We ran vdW-DF-cx on the (100) TaZn₂N₃ surface (space group Cmc2₁) (thickness t = 14.6 Å) and found that its ionization potential (IP) is 5.65 eV.
We ran r2SCAN+rVV10 on the (001) AlGa₂InO₆ surface (space group C2/c) (thickness t = 5.2 Å) and found that its ionization potential (IP) is 7.27 eV.